Calculated properties

m-zirconium dioxide, gallium at the zirconium position next to gallium at the zirconium position (Ga$_{\mathrm{Zr}}$–Ga$_{\mathrm{Zr}}$), charge -2 by r2SCAN → Zr Bader charge (one atom, 3.0 Å from the defect center) 2.66 e, O Bader charge (one atom, 3.1 Å from the defect center) -1.31 e, O Bader charge (one atom, 3.3 Å from the defect center) -1.31 e, O Bader charge (one atom, 3.8 Å from the defect center) -1.36 e, mean Bader charge per atom for 2 O atoms lying 3.9 Å from the defect center -1.31 e, Zr Bader charge (one atom, 3.9 Å from the defect center) 2.65 e
iridium monosilicide (Pnma, #62), zirconium diffusion via vacancies, on Ir's site, paired with a vacancy of Ir, axes b < a < c by r2SCAN → Bader atomic charge of zirconium in the transition-state configuration 1.48 e, Zr magnetic moment at the saddle point 0 μ_B, V$_{rel}$ (saddle point) 11.8 Å³, minimum Zr-Si distance at the transition state 2.38 Å, minimum Zr-Ir distance at the transition state 3.00 Å
corundum (aluminum oxide), zirconium at the aluminum position next to magnesium at the aluminum position (Zr$_{\mathrm{Al}}$–Mg$_{\mathrm{Al}}$), charge 0, atom: Zr with 6 O at 1.95 to 2.18 Å, part of the defect by r2SCAN → ground-state Bader charge of Zr 2.62 e
amorphous Si$_{2}$N$_{2}$O terminated with 1.7 NH$_{2}$, 3.4 OH and 3.4 NH per nm², Zr atom (bonded to 4 Cl, and to 2 N of the surface) of intact adsorbed ZrCl4, coverage 0.85 per nm² by r2SCAN on r2SCAN+rVV10 geometries (remark: one small patch, and a learned potential made the glass; the surface is metastable, as it has a lower form) → ground-state Bader charge of Zr 2.42 e, Zr Bader charge (core-hole state, incl. hole charge) 2.35 e, adsorbate Bader electron gain in the core-hole state (overstates charge transfer) 0.24
ZrO$_{2}$ (monoclinic, (010) orientation) between TiN(001) electrode layers, Zr atom (bonded to 4 O at 2.02 to 2.17 Å and 1 N at 2.22 Å; 2.0 Å from the defect's centre; 2.3 Å into the monoclinic ZrO2(010) from the electrode's outer plane) at an O vacancy (2.0 Å into the monoclinic ZrO2(010) from the electrode's outer plane) in a stack by r2SCAN (remark: one small model of the interface; the stack has a lower, rebuilt form; the stack's own moments are left out) → ground-state Bader charge of Zr 2.29 e, number of screening electrons drawn onto the core-hole atom in states within roughly 1 eV of the Fermi energy 0.74